Compound, System, Theory, Remark, Shortest edge of the pseudocubic cell [Å], Middle edge of the pseudocubic cell [Å], Longest edge of the pseudocubic cell [Å]
"(Ga,Sc):ZrO2, tetragonal P42/nmc, 6.25% Ga plus 6.25% Sc cation-site substitution with compensating vacancies on 3.12% of O sites", "stress-free, one quasi-random Zr28Ga2Sc2O62 cell", r²SCAN+rVV10, not checked against measurements, 5.082, 5.090, 5.101